ScxDy1−xAlO3 (x = 0.5) (Pnma, orthorhombic), configurationally random alloy; r2SCAN; cell volume per atom: 9.8 Å³ per atom
CuBSe$_{1.781}$S$_{0.219}$ (I$\bar{4}$2d), randomly mixed alloy; r2SCAN; cell volume per atom: 16.6 Å³ per atom